Task: estimate the GGA-PBEsol result for InBSb2 (P-4m2) (uniaxially strained by +2% along [100]).
Answer: softest optical mode frequency at q = 0 (negative if unstable) 24.47 1/cm

Q: What does r²SCAN give for In3Al3P5As (Cm) (lattice parameters set to In3Al3P5Sb values)?
A: The softest optical mode frequency at q = 0 (negative if unstable) is 61.93 1/cm.

Q: What does GGA-PBEsol give for Ti2MoAlC2 (P3m1)?
A: The softest optical mode frequency at q = 0 (negative if unstable) is 71.75 1/cm, the phonon-limited in-plane resistivity ρab at 300 K is 31.89 μΩ·cm, the phonon-limited resistivity along the c axis at 300 K is 85.14 μΩ·cm, the electron-phonon coupling constant λ is 0.303 and the average distance an electron travels between collisions at 300 K is 5.996 nm.

Q: What does GGA-PBEsol give for In2Al2NAs3 (P3m1) (lattice parameters set to In2Al2NP3 values)?
A: The softest optical mode frequency at q = 0 (negative if unstable) is 27.19 1/cm.

Q: What does GGA-PBEsol give for eta-Hf3N2 (R-3m)?
A: The softest optical mode frequency at q = 0 (negative if unstable) is 91.88 1/cm.

Task: estimate the HSE result for CdAs2 (I4122).
Answer: softest optical mode frequency at q = 0 (negative if unstable) 52.99 1/cm

Task: estimate the r²SCAN result for ScCd3AlO6 (R3m) (lattice parameters set to ScZn3AlO6 values).
Answer: softest optical mode frequency at q = 0 (negative if unstable) -99.14 1/cm, orientationally averaged electronic relative permittivity εr,∞ 4.234 and mean long-wavelength refractive index 2.058

Task: estimate the HSE result for Ba2Bi2O7 (Imma).
Answer: softest optical mode frequency at q = 0 (negative if unstable) 39.64 1/cm

Task: estimate the GGA-PBEsol result for brownmillerite-type Sr2In2O5 (uniaxially strained by +1.6% along [100]).
Answer: softest optical mode frequency at q = 0 (negative if unstable) 44.08 1/cm

Q: What does GGA-PBEsol give for Mg4STe3 (Cm)?
A: The softest optical mode frequency at q = 0 (negative if unstable) is 39.34 1/cm.

Q: What does r²SCAN give for La3LuO6 (P3m1)?
A: The softest optical mode frequency at q = 0 (negative if unstable) is 58.22 1/cm.

Task: estimate the WC result for CsSn2F5 (I4/mmm).
Answer: softest optical mode frequency at q = 0 (negative if unstable) 68.81 1/cm